{"compound": "MgCuNiIn", "space_group": "F-43m", "method": "LDA", "D(E) averaged from about 0.2 eV below to about 0.2 eV above EF [states/eV per atom]": 0.354, "mean Fermi velocity ⟨vF⟩ [10⁵ m/s]": 9.049}
{"compound": "CaMgPd2Si2", "space_group": "P-3m1", "method": "PBEsol", "remark": "without LO-TO splitting", "highest phonon wavenumber at q = 0 (without LO–TO splitting) [cm-1]": 327}
{"compound": "Y4O3", "space_group": "I4/mmm", "method": "HSE06", "computed VBM–CBM gap [eV]": 0.00}
{"compound": "Nb2GeO6", "space_group": "C2/c", "method": "r2SCAN", "Ge-site bond length averaged over the 4 nearest neighbours [angstrom]": 2.114}